We ran PBE0-D3(BJ) on the gas-phase reaction ReCp(CO)2(NH3) → ReCp(CO)2 + NH3 and found that its reactant Re-N distance to the leaving group is 2.204 Å, its sum of Wiberg-Mayer bond orders to the leaving ligand is 0.43, its relaxed force constant of the bond that breaks is 160 N/m, its net Bader charge on the leaving group in the reactant is 0.14 e and its vertical electronic dissociation energy (unrelaxed fragments) is 178 kJ/mol.